First-principles data

Compound & Case & Theory & Remark & Barrier to hop into a neighbouring Ir vacancy [eV] \\
\hline
amorphous Ir45Ta55 with one Ir atom replaced by V & averaged over sites & PBEsol on r2SCAN geometries & not checked against measurements; a learned potential made the glass; some hops end in hardly any well; only 2 sites gave a value; sites were chosen for an easy hop of the host's atom & 0.91 \\